Computed values

| Formula | Symmetry | System | Functional | Remark | Result |
|---|---|---|---|---|---|
| Hf₂CrSi₂ | C2/m | ferromagnetic | r²SCAN | - | cell volume per atom 16.2 Å³ per atom |
| Na₃VTe₄ | R3m | at 6 GPa | HSE | - | computed VBM–CBM gap 0.52 eV |
| Mo₂O₂ICl₇ | P1 | at 2 GPa | r2SCAN+rVV10 | - | longest Cl–X distance (X = first-shell neighbor) 2.309 Å; relative volume change -9.087 % |
| B₅Al₃PSb₇ | Pmm2 | under uniaxial strain of -0.8% in the [100] direction | HSE | doubtful | computed VBM–CBM gap 0.21 eV |
| In4Hf2SnO12 | P1 | - | MGGAC | - | average electron effective mass 0.30 mₑ |
| AgIn₅ | I4/mcm | at 1 GPa | GGA-PBEsol | doubtful | average DOS within approximately ±0.4 eV of the Fermi level 0.365 states/eV per atom |
| Cr2OTeBr2 | Pmmn | at 1 GPa | HISS | - | magnetization M 1.06 μ_B/atom |
| YRu₃AlSn | P6₃/mmc | +1.2% (0001) biaxial strain | MACE-MPA-0 (machine-learned potential) | - | cell volume per atom 18.4 Å³ per atom |